The reaction O-SiH(NMe2)2* + H2O → O-SiH(NMe2)(OH)* + HNMe2 (co-reactant's ligand exchange; following O-H* + SiH(NMe2)3 → O-SiH(NMe2)2* + HNMe2; the grafted Si is bonded to one O of the surface) on amorphous SiO2 surface bearing 4.1 OH groups per nm² (1.45 nm² cell) was studied in RPBE//r2SCAN+rVV10 (remark: r2SCAN+rVV10 missed its lab check on barriers; a higher saddle may lie on the way; one patch of a glass that a learned potential made; the by-product is still bonded), where its reverse activation energy, taken as the largest rise from a minimum to a saddle point equals 0.40 eV.